LiBSe2 [P3m1], (11-20) surface, 8.8 Å film | HSE06@PBE | CBM depth below vacuum 2.77 eV
HgCd₂S₂Se [P3m1, No. 156], (112̄0) face, 8.4 Å film | HSEsol | CBM depth below vacuum 4.28 eV
monoclinic sodium hydroxide, (0 1 0) face, 8.4 Å film | PBE | CBM depth below vacuum 1.45 eV
zirconium titanate [C2/m, No. 12], (0 0 1) face, 13.0 Å film | PBEsol | CBM depth below vacuum 3.66 eV
1T-SnSe2 [P-3m1], sheet, 2 layers | vdW-DF-cx | CBM depth below vacuum 5.43 eV; vs observed: SnSe2 (P-3m1): electron affinity = 5.18 eV (n-type)
monoclinic gallium(III) sulfide, (0 1 0) face, 13.1 Å film | PBE | CBM depth below vacuum 4.44 eV
TiSiC₂ [P3m1, No. 156], (112̄0) face, 4.8 Å film | r2SCAN | CBM depth below vacuum 4.11 eV
SnGeSeTe [P2₁/m, No. 11], nanosheet, 4 layers | LDA | CBM depth below vacuum 4.33 eV
orthorhombic ZnGeN2 [Pna21], (100) surface, 8.2 Å film | PBEsol | CBM depth below vacuum 4.40 eV
germanium telluride, (112̄0) thin film, about 13 Å thick, with Pb for the outermost Ge | r2SCAN | CBM depth below vacuum 3.58 eV
SnGeBi4Se4Te4, sheet | PBEsol (remark: doubtful) | CBM depth below vacuum 4.78 eV
SnSi₂Ge₃ [P3m1, No. 156], (112̄0) face, 8.1 Å film, hydrogen-capped | PBEsol | CBM depth below vacuum 3.41 eV